1. SrCl4 in P-1: DFT (PBEsol) low-frequency dielectric constant 9.3
2. Ca₃SiN₃ in R3̄: DFT (PBEsol) (remark: doubtful) low-frequency dielectric constant 16.3